NbCoCuAl (F-43m) was studied in PBEsol, where its polycrystalline longitudinal elastic wave velocity v_l equals 5.935 km s⁻¹, its S-wave velocity of the polycrystalline material equals 2.724 km s⁻¹ and its Debye temperature from elastic constants equals 387.2 K.
Within PET-OMAD-S (machine-learned potential), BaNiSn3 (I4mm) (+2% biaxial strain in the (001) plane) is found to have a lowest Γ-point phonon frequency excluding acoustic modes (imaginary reported as negative) of 72.00 cm^-1.